{"formula": "interstitial H near the monoclinic ZrO2(001)/amorphous SiO2 interface", "case": "host a-SiO2, depth from interface 1: 0.4 Å, bonded neighbors: 1 O at q = +1, 2 Zr at q = -1", "xc": "HISS", "remark": "one site in one model; its depth differs with its charge; the same calculation in HSE06 missed its lab check", "transition level above valence band of monoclinic ZrO2 (+1/-1) [eV]": 4.92}